First-principles data

Task: estimate the PBEsol result for NbRu7 (Fmm2, no. 42).
Answer: elastic Debye temperature 535.3 K

Q: What does PET-OMAD-S (machine-learned potential) give for CsRbPbZn2S4 (Cm, no. 8)?
A: The elastic Debye temperature is 207.4 K.

Task: estimate the PBEsol result for KHClI (Pm).
Answer: elastic Debye temperature 108.1 K

Q: What does PET-MAD-S 1.6 (machine-learned potential) give for CdZn3SeS3 (Amm2)?
A: The elastic Debye temperature is 286.6 K.